First-principles data

| Formula | Case | Theory | Remark | log10(r_net / s⁻¹) per site at 150 °C, competing reactions neglected | log10(r_net / s⁻¹) per site at 250 °C, competing reactions neglected | log10(r_net / s⁻¹) per site at 350 °C, competing reactions neglected | log10(r_net / s⁻¹) per site at 450 °C, competing reactions neglected |
|---|---|---|---|---|---|---|---|
| amorphous SiO2 with a methylated surface, used as a model of SiOCH, having 2.8 Si-CH3 and 1.4 OH per square nanometer | reaction O-H* + BuCCH → O-(BuCCH·H)* (BuCCH = 1-hexyne), 1.45 nm² cell, gas at 10 Pa | transition-state theory on optB88-vdW//r²SCAN+rVV10 | r2SCAN+rVV10 missed its lab check on sticking probabilities; one patch of a glass that a learned potential made; the slab may have a lower form | -11.9 | -9.8 | -8.4 | -7.4 |